Computed values

Calculations on the reaction HexSH → C6H13S* + H* (by S-H scission, with the H going to the surface's N; HexSH = hexanethiol) on TiN (100), bare (1.16 nm² surface unit cell) with r²SCAN+rVV10 yield a net Bader charge of the reacting Ti atom at the TS of 1.86 e, a net Bader charge of the reacting N atom at the TS of -1.75 e, a net Bader charge of the reacting S atom at the TS of -0.42 e and a net Bader charge of the reacting H atom at the TS of 0.28 e.
Calculations on interfacial Pd in the Cu(111)/N-TiN(111) coincidence interface (N-terminated TiN) (area per solute 0.66 nm², supercell with 4:3 surface cells, rotation angle 30°, in-plane strains in TiN of -2.4% and -2.4%) with r2SCAN meta-GGA (remark: this method missed its lab check; an idealized interface, with no sites tried inside the TiN) yield a Rice-Wang change in work of separation per solute atom, solute on the TiN fracture surface (negative if embrittling) of 1.37 eV and an areal change in work of separation caused by the solute (negative if embrittling), solute on the TiN fracture surface of 0.33 J/m2.
With PBE0-D3(BJ) on r²SCAN+rVV10 geometries, we obtain for the reaction Si-O + HF → Si-F + H-O of one molecule with one Si-O bond in SiO2 (amorphous, low density) (single typical site: bond length 1.62 Å, Si under attack with 4 O neighbors, departing O with 2 Si neighbors and a bond angle of 125°) (remark: barely checked against measurements; the glass is a bond-switching model; probably about 0.2 eV too low, to judge by coupled cluster on molecules; the attacked bond doesn't fully break) an E_TS (vs. free gas + empty glass) of 1.12 eV and a transition-state energy above the molecule's lowest state beside the bond of 1.09 eV.
With CCSD(T)//ωB97X-D3(BJ), we obtain for the gas-phase ion-pair formation e⁻ + AlH2(NHtBu) → AlH2⁻ + NHtBu⁺ (rearranged) + e⁻ (remark: not checked against measurements) a thermochemical reaction threshold ΔE(0 K) of 8.34 eV.
With HSE06 hybrid DFT, we obtain for an interstitial H2 molecule in amorphous In-Ga-Zn oxide (In:Ga:Zn = 2:1:1) (mean over sites beside voids) (remark: a learned potential made the glass; not checked against measurements) a minimum energy barrier for a single hop from H2 to one H on a metal atom plus a hydroxyl, charge 0 of 0.53 eV and a lowest activation barrier ΔE‡ for single-step H2 migration (charge 0) of 0.97 eV.
With r2SCAN meta-GGA, we obtain for a Ga atom (bonded to 4 O; to 5 O without the defect; 3.25 Å from the defect) at interstitial H (charge -1; as a hydroxyl; nearest metals Ga at 2.5 Å, In at 2.8 Å, Zn at 3.1 Å, Ga at 3.2 Å and Zn at 5.4 Å) in low-density amorphous InGaZnO4 (5.24 g/cm³) (remark: not checked against measurements; a learned potential made the glass; it may ionize in a larger cell; metals trap two of the electrons, and in HSE06 such forms are almost never as stable as charge +1; includes a lasting rearrangement of the glass; without the cell's charged background, about 0.2 eV higher per unit of positive charge; with the core hole its sign may differ) an initial-state ΔBE(Ga 1s) vs. the Ga mean in the defect-free film of 0.61 eV and an initial-state Ga 1s core-level binding energy shift relative to the same atom in the defect-free structure of 0.49 eV.
Calculations on the gas-phase dissociative electron attachment e⁻ + GeH3(OMe) → GeH3 + OCH3⁻ with ωB97M-V//ωB97X-D3(BJ) (remark: not checked against measurements) yield a thermochemical reaction threshold ΔE(0 K) of 2.17 eV.
Calculations on a F–vacancy defect pair (F_O–V_Si) in HfSiO4 (hafnium orthosilicate) [I41/amd, no. 141] (lowest-energy configuration for each charge state) with r2SCAN meta-GGA (remark: not checked against measurements) yield a relaxation volume (charge state -3, electron reservoir at the VBM) of 9.3 Å3, a trace of the relaxation volume tensor for q = -3, E_F at the CBM of -2.6 Å3, a formation energy shift per percent of tensile biaxial (001) strain, q = -3, at E_F = E_V of -117 meV/%, a rate of change of the formation energy with uniaxial-stress tensile strain along [100], q = -3, Fermi energy at the valence band edge, lowest value over orientations of -66 meV/% and an upper limit over orientations of the formation energy vs. tensile strain slope, uniaxial stress along [100], charge -3, Fermi energy at the valence band edge of -45 meV/%.
Calculations on an Al–vacancy defect pair (Al_Hf–V_O) in monoclinic hafnia (charge 0, spin 1/2, on the O site with 3 Hf at a mean 2.08 Å, about C1 symmetry, nucleus: Hf with 7 O at 2.05 to 2.25 Å, 3.38 Å from the atom with the most spin) with PBEsol on HSE06 geometries (remark: hardly checked against measurements for such a metal; the orbital term is left out, and may be large; the isotropic part lacks core polarization) yield a ¹⁷⁷Hf Fermi contact hyperfine interaction of 22.6 MHz and a ¹⁷⁷Hf dipolar HFC A_dip (A∥ = A_iso + 2A_dip) of 0.42 MHz.
With transition-state theory on r²SCAN+rVV10, we obtain for the reaction Si-O + H2O → Si-OH + H-O of one molecule with one Si-O bond in FSG (SiOF) with 7 at.% F (modeled as Si36F8O68) (single typical site: bond length 1.62 Å, Si under attack with 4 O neighbors, departing O with 2 Si neighbors and a bond angle of 135°) (remark: not checked against measurements; the glass is a bond-switching model; no tunnelling or back reaction) a log10(A/s⁻¹) at 900 °C (ZPE term included in A) of 11.7.
Calculations on the transition state of the gas-phase protolysis TaCl5 + CH3OH → Ta(CH3O)Cl4 + HCl (singlet path) with ωB97X-D3(BJ) yield a Ta-Cl distance (breaking bond) of 2.69 Å, a Ta–Cl Mayer BO (bond being broken) of 0.47, a H-O distance (breaking bond) of 1.40 Å, a H–O Mayer BO (bond being broken) of 0.23, an incipient Ta–O bond distance of 1.99 Å and a Ta–O Mayer bond order (forming bond) of 0.83.
Calculations on an In atom (neighbours O at 2.11, 2.12, 2.16, 2.16 and 2.21 Å; nearest metal Ga at 3.02 Å; 2.36 Å from the defect) at an O vacancy holding two H (charge +1; as H2; the missing O was bonded to 1 In, 2 Ga and 1 Zn; nearest metals Ga at 2.1 Å, Ga at 2.3 Å, In at 2.4 Å, Zn at 2.8 Å and Ga at 3.4 Å) in amorphous In-Ga-Zn-O (In:Ga:Zn = 2:3:1) with r2SCAN meta-GGA (remark: a learned potential made the glass; this form is never the stable one in HSE06) yield a s-channel spin population in the atom's projector augmented-wave sphere of 0.016 electrons, an atomic p spin population (PAW sphere) of 0.014 electrons and a d spin density integrated over the atom's PAW sphere of 0.007 electrons.
With DD-r²SCAN, we obtain for Ir at the Al position (Ir_Al) in alpha-aluminum oxide (overall spin moment 2 μB when the defect charge is -2, 1 μB when it is -3) (remark: one charge is never the lowest (negative U); the spin is unsure; one vibration describes it poorly; from an extrapolated curve; such barriers missed their lab check, and real ones can be far lower) an activation barrier for capture of an electron at charge -2, Marcus model of 0.10 eV.
With rev-vdW-DF2, we obtain for an adsorbed layer of atomic carbon on TiSi2(131) (C54 phase, Si/Ti-terminated, cell axes a < b < c) (1.11 nm² surface supercell) (remark: the surface itself rearranges; lies above a mixture of thinner and denser layers in rev-vdW-DF2) a work function of the adsorbate-covered surface at 3.6 per nm² of 4.61 eV and an average Bader charge per adsorbate at a coverage of 3.6 nm⁻² of -2.22 e.
With PBEsol on HSE06 geometries, we obtain for a vacancy–vacancy defect pair (V_Ga–V_N) in wurtzite gallium(III) nitride (charge +1, spin 1/2, about C1 symmetry, nucleus: Ga with 4 N at 1.92 to 1.95 Å, 1.92 Å from the atom with the most spin) (remark: the isotropic part lacks core polarization) an isotropic hyperfine parameter a(⁶⁹Ga) of -82.6 MHz and an axial hyperfine coupling constant b of ⁶⁹Ga (with A∥ = a + 2b) of 0.93 MHz.
With a collision-limit estimate on ωB97M-V//PBE0-D3(BJ), we obtain for the gas-phase reaction HfCp2(NH2)2 → HfCp2(NH2) + NH2 (remark: not checked against measurements) a log10 of an upper bound on the high-pressure rate constant in s⁻¹ at 200 °C of -22.0, a log10 of an upper bound on the high-pressure rate constant in s⁻¹ at 300 °C of -15.1 and a log10 of an upper bound on the high-pressure rate constant in s⁻¹ at 400 °C of -10.2.